Computed values

Calculations on an ordered alloy with Ga on 1 of 16 Ge sites in Ge in Fd-3m (neutral Ge15Ga cell of symmetry F-43m, in shear on (111) along [11-2], other stresses relaxed) with r2SCAN yield a strain normal to the shear plane at 21% shear strain of 0.0 %, a strain normal to the shear plane at 24.5% shear strain of 0.0 %, a strain normal to the shear plane at 28% shear strain of -0.1 %, a strain normal to the shear plane at 31.5% shear strain of -0.3 % and a strain normal to the shear plane at 35% shear strain of -0.3 %.